crystal & symmetry & functional & atomic volume [Å³ per atom] \\
\hline
AgInGeSe4 & I-4 & r2SCAN+rVV10 & 27.3 \\